Simulation summary

Substitutional Y on the Si site (Y_Si) in 3C-silicon carbide (charge -1, no free-carrier scattering, 1e20 defects/cm³) was studied in r²SCAN + T-matrix and Boltzmann transport (remark: this method missed its lab check on dopants that give free carriers), where its mean rate of pure mass-difference scattering of phonons by defects at 2 THz equals 0.37 ns⁻¹, its mean rate of pure mass-difference scattering of phonons by defects at 3 THz equals 2.5 ns⁻¹, its mean rate of pure mass-difference scattering of phonons by defects at 4 THz equals 14 ns⁻¹, its mean rate of pure mass-difference scattering of phonons by defects at 6 THz equals 270 ns⁻¹, its mean rate of pure mass-difference scattering of phonons by defects at 8 THz equals 100 ns⁻¹ and its mean rate of pure mass-difference scattering of phonons by defects at 12 THz equals 54 ns⁻¹.
Substitutional Ge on the P site (Ge_P) in zincblende indium phosphide (charge -1, no free-carrier scattering, 1e20 defects/cm³) was studied in HSE06 (partly with r²SCAN force constants) + T-matrix and Boltzmann transport (remark: the same calculation in r2SCAN missed its lab check on dopants that give free carriers), where its mean rate of pure mass-difference scattering of phonons by defects at 0.5 THz equals 0.0061 ns⁻¹, its mean rate of pure mass-difference scattering of phonons by defects at 1 THz equals 0.13 ns⁻¹, its mean rate of pure mass-difference scattering of phonons by defects at 1.5 THz equals 1.3 ns⁻¹, its mean rate of pure mass-difference scattering of phonons by defects at 2 THz equals 5.6 ns⁻¹ and its mean rate of pure mass-difference scattering of phonons by defects at 3 THz equals 2.5 ns⁻¹.
Within HSE06 (partly with r²SCAN force constants) + T-matrix and Boltzmann transport, substitutional Fe on the B site (Fe_B) in cubic boron nitride (charge +1, no free-carrier scattering, 1e20 defects/cm³) (remark: the same calculation in r2SCAN missed its lab check on dopants that give free carriers; from a small supercell, whose images affect the defect strongly) is found to have a mean rate of pure mass-difference scattering of phonons by defects at 3 THz of 0.33 ns⁻¹, a mean rate of pure mass-difference scattering of phonons by defects at 4 THz of 1.2 ns⁻¹, a mean rate of pure mass-difference scattering of phonons by defects at 6 THz of 11 ns⁻¹, a mean rate of pure mass-difference scattering of phonons by defects at 8 THz of 100 ns⁻¹, a mean rate of pure mass-difference scattering of phonons by defects at 12 THz of 170 ns⁻¹ and a mean rate of pure mass-difference scattering of phonons by defects at 16 THz of 71 ns⁻¹.
Substitutional Ge on the Al site (Ge_Al) in wurtzite aluminum nitride (charge -1, no free-carrier scattering, 1e20 defects/cm³) was studied in HSE06 (partly with r²SCAN force constants) + T-matrix and Boltzmann transport (remark: the same calculation in r2SCAN missed its lab check on dopants that give free carriers), where its mean rate of pure mass-difference scattering of phonons by defects at 2 THz equals 0.39 ns⁻¹, its mean rate of pure mass-difference scattering of phonons by defects at 3 THz equals 2.6 ns⁻¹, its mean rate of pure mass-difference scattering of phonons by defects at 4 THz equals 13 ns⁻¹, its mean rate of pure mass-difference scattering of phonons by defects at 6 THz equals 160 ns⁻¹, its mean rate of pure mass-difference scattering of phonons by defects at 8 THz equals 59 ns⁻¹ and its mean rate of pure mass-difference scattering of phonons by defects at 12 THz equals 55 ns⁻¹.